First-principles data

r2SCAN+rVV10 gives C8H7EuO9S (space group No. 2) a volume of 11 Å³/atom.